Calculations on the V_Ti–F complex in TiAlN2 in #141 (F next to 2 Ti and 5 N and 1 Al, one Al atom moved from its own site to a site of Ti) with r2SCAN yield a F vibrational energy ħω (lowest of three modes, frozen host lattice) of 37 meV, an energy quantum of the second-highest of the three localised fluorine vibrations with the host held fixed of 53 meV and a highest of the three localised-mode energies of fluorine (frozen host) of 64 meV.
Calculations on the V_Ti–F complex in titanium trialuminide in #139 (F adjacent to 3 Al) with r2SCAN yield a F vibrational energy ħω (lowest of three modes, frozen host lattice) of 9 meV, an energy quantum of the second-highest of the three localised fluorine vibrations with the host held fixed of 38 meV and a highest of the three localised-mode energies of fluorine (frozen host) of 39 meV.
With r2SCAN, we obtain for F_i in trimolybdenum silicide in #223 (another low-lying interstitial site, fluorine adjacent to 1 silicon and 3 molybdenum atoms, 1.35 Å from the nearest silicon position in the perfect crystal) a F vibrational energy ħω (lowest of three modes, frozen host lattice) of 45 meV, an energy quantum of the second-highest of the three localised fluorine vibrations with the host held fixed of 45 meV and a highest of the three localised-mode energies of fluorine (frozen host) of 50 meV.
Calculations on F trapped at a vacancy of Os in OsAl in Pm-3m (F next to 2 Al) with r2SCAN yield a F vibrational energy ħω (lowest of three modes, frozen host lattice) of 11 meV, an energy quantum of the second-highest of the three localised fluorine vibrations with the host held fixed of 26 meV and a highest of the three localised-mode energies of fluorine (frozen host) of 36 meV.